bare (0001)-oriented cobalt surface, surface Co atom (bonded to 9 Co, and to Cl of the adsorbate; level with the adsorbate-free surface's top heavy atom; one of 11 alike) beside reacted SnCl4 (split into Sn (on Co) and 4 × Cl (on Co)), surface coverage 1.19 nm⁻²
functional: r2SCAN ΔSCF on r2SCAN+rVV10 geometries
remark: its lab check passed, but had no case like this; other products may be lower; about the mean of a spin-split line
XPS chemical shift of Co 2p3/2 from the substrate component: -0.14 eV
initial-state term of ΔE_B(Co 2p3/2) relative to the substrate line: -0.13 eV
final-state (screening) contribution to the Co 2p3/2 binding energy shift from the substrate line: -0.01 eV